Task: estimate the r²SCAN result for YCa<sub>3</sub> (P4/nmm, No. 129).
Answer: formation energy 0.03 eV/atom

Q: What does HSE12s give for wurtzite InSb (P6<sub>3</sub>mc, No. 186)?
A: The calculated band gap is 0.40 eV.
When InSb (ZnS type, F-43m) is measured, the band gap is 0.17 eV (298 K).

Q: What does PET-OMat-S (machine-learned potential) give for In<sub>2</sub>Zr (I4<sub>1</sub>/amd, No. 141)?
A: The volume is 22.6 Å³/atom.

Q: What does WC give for La<sub>2</sub>AgO<sub>3</sub>H (Immm, No. 71)?
A: The formation energy is -2.12 eV/atom.

Q: What does GGA-PBEsol give for Bi<sub>2</sub>HgSn<sub>2</sub> (I4/mmm, No. 139)?
A: The volume is 33.4 Å³/atom.

Task: estimate the GGA-PBEsol result for AlFe<sub>2</sub>Hf (Fm-3m, No. 225) (-1% uniaxial strain along [110]).
Answer: density 10.04 g/cm³, mean distance to the nearest neighbour 2.562 Å, shortest distance from Hf to its first shell of neighbours 2.565 Å, longest distance from Hf to its first shell of neighbours 2.582 Å and mean transverse strain 0.273 %

Task: estimate the AM05 result for Y<sub>8</sub>ON (C2, No. 5) (+3% biaxial strain in the (010) plane, other dimensions held).
Answer: density of states within about 0.2 eV of the Fermi level 1.494 states/eV per atom

Q: What does TM give for Ni<sub>4</sub>Zr<sub>4</sub>Si<sub>3</sub>Ge (Pm, No. 6) (remark: doubtful: it includes the strain energy of another functional's geometry)?
A: The formation energy is -0.98 eV/atom.

Task: estimate the G0W0+BSE result for Cs3H2F (Cmcm).
Answer: median energy of the optical transitions 8.372 eV

Task: estimate the r2SCAN+D3(BJ) result for C<sub>10</sub>H<sub>8</sub>FNO<sub>2</sub>S (P-1, No. 2).
Answer: calculated smallest direct gap 4.408 eV

Task: estimate the MACE-MPA-0 (machine-learned potential) result for NiZrSi<sub>3</sub> (Cmmm, No. 65).
Answer: shear modulus (Hill average) 84.23 GPa, Young's modulus (Hill average) 210.7 GPa, Poisson's ratio (Hill average) 0.250, longitudinal speed of sound in a polycrystal 7.056 km/s, transverse speed of sound in a polycrystal 4.072 km/s and elastic Debye temperature 542.0 K

Task: estimate the WC result for RuCrSb2 (Pmc21) (spins up-up-down-down) (remark: doubtful).
Answer: energy relative to the parallel start 71.80 meV per Cr atom

Task: estimate the r2SCAN+rVV10 result for GaNiW<sub>6</sub> (Pm-3, No. 200).
Answer: calculated band gap 0.00 eV

Task: estimate the r²SCAN result for Mg3BN3 (P4/mmm) (+1% biaxial strain in the (001) plane).
Answer: median energy of the optical transitions 7.711 eV, energy relative to the unstrained cell 1.764 meV/atom and mean in-plane stress, positive in tension 2.836 GPa

Task: estimate the GGA-PBEsol result for Ga<sub>2</sub>CuV (P4/mmm, No. 123).
Answer: formation energy -0.22 eV/atom

Task: estimate the r²SCAN result for Pb<sub>2</sub>PtLaSi (I4mm, No. 107) (-2.4% uniaxial strain along [110]).
Answer: lattice constant a 4.746 Å, lattice constant c 10.91 Å, density 10.50 g/cm³, mean distance to the nearest neighbour 2.711 Å, shortest distance from Pb to its first shell of neighbours 2.798 Å and longest distance from Pb to its first shell of neighbours 2.921 Å

Task: estimate the GGA-PBEsol result for Ta5W4Mo (P4/mmm) (-3% uniaxial strain along [110]) (remark: doubtful).
Answer: energy relative to the unstrained cell 12.15 meV/atom

Task: estimate the r2SCANh result for C4H5BrN2O (P-1).
Answer: calculated band gap 4.96 eV

Q: What does r2SCAN50 give for Al<sub>5</sub>InAs<sub>3</sub>P<sub>3</sub> (P3m1, No. 156) (at 1.5 GPa)?
A: The calculated smallest direct gap is 4.608 eV.

Task: estimate the r²SCAN result for LiNa<sub>2</sub>AsSe<sub>4</sub> (I-4, No. 82).
Answer: calculated band gap 1.27 eV

Task: estimate the LDA result for PbSi<sub>5</sub>C<sub>3</sub>Ge<sub>3</sub> (P3m1, No. 156) (on the lattice of SnSi5C3Ge3) (remark: doubtful).
Answer: density of states within about 0.4 eV of the Fermi level 0.220 states/eV per atom

Task: estimate the r²SCAN result for Al<sub>2</sub>Ru<sub>2</sub>Ce<sub>2</sub>C (C2/m, No. 12) (-1.5% uniaxial strain along [100]) (remark: doubtful: the run may have ended in a false, metastable or unconverged electronic or spin state).
Answer: density of states within about 0.2 eV of the Fermi level 1.338 states/eV per atom, spin polarisation near the Fermi level 58.43 % and largest spin moment on one atom 0.707 μB

Q: What does rVV10 give for NOCl (Pnma)?
A: The density is 2.037 g/cm³, the mean distance to the nearest neighbour is 1.588 Å, the lattice constant a is 5.136 Å and the lattice constant c is 11.59 Å.

Task: estimate the r2SCAN-L result for Sc3RuGa2Zn3 (P-62m).
Answer: volume 17.4 Å³/atom

Q: What does WC give for AlFeCuTi (F-43m, No. 216)?
A: The volume is 12.7 Å³/atom.

Q: What does SevenNet-l3i5 (machine-learned potential) give for Sc<sub>2</sub>Bi<sub>2</sub>BaSe<sub>7</sub> (R32, No. 155)?
A: The formation energy is -1.00 eV/atom.

Task: estimate the r²SCAN result for SbAlPAs (Cm, No. 8).
Answer: mean distance from the Sb site to its 4 nearest neighbours 2.771 Å

Task: estimate the GGA-PBEsol result for Co<sub>3</sub>Ru<sub>2</sub>Si<sub>10</sub> (R-3m, No. 166) (at 10 GPa).
Answer: volume 12.8 Å³/atom

Q: What does optB88-vdW give for Cu<sub>4</sub>HfMg (F-43m, No. 216)?
A: The volume is 14.4 Å³/atom.

Q: What does mBJ give for B7NP6 (I-4m2) (+1.5% biaxial strain in the (001) plane)?
A: The calculated smallest direct gap is 1.431 eV.

Task: estimate the evGW0@r2SCAN result for dolomite (MgCaC<sub>2</sub>O<sub>6</sub>) (+1.6% uniaxial strain along [11-20]).
Answer: calculated band gap 9.17 eV

Task: estimate the LDA result for CaN6 (Fddd) (-1.2% biaxial strain in the (100) plane).
Answer: electron effective mass 0.82 m_e